Calculated properties

Compound	Space group	Case	Method	Density of states within about 0.2 eV of the Fermi energy [states/eV per atom]
Ba$_{2}$BiVN$_{4}$	P4mm	at 4 GPa	r²SCAN	0.161